Computed values

Calculations on the reaction Ru(dmbd)(CO)3* + O* → Ru(dmbd)(CO)2* + CO2* on Ru(0001) precovered with 7.5 O per nm² (1.59 nm² cell, dmbd: 2,3-dimethylbutadiene) with RPBE//rev-vdW-DF2 (remark: the barrier may be too high, as the path starts above the reactants' lowest state; only an estimate, as no saddle converged; the clean surface's cell may differ in width; the clean surface's value is doubtful) yield a TS energy shift, covered minus clean surface, gas-referenced of 3.19 eV.

With optB88-vdW//rev-vdW-DF2, we obtain for the reaction MoCl5* → MoCl4* + Cl* on Mo(110) precovered with 8.0 Cl per nm² (1.12 nm² cell) (remark: the same calculation in rev-vdW-DF2 missed its lab check on clean surfaces' barriers; the barrier may be too high, as the path starts above the reactants' lowest state; the layer rearranges into a higher form than its reference, and a lower one may exist; the barrier may be too low, as DFT didn't follow the whole path; the clean surface's value is doubtful; it binds differently on the clean surface) a TS energy shift, covered minus clean surface, gas-referenced of 5.64 eV.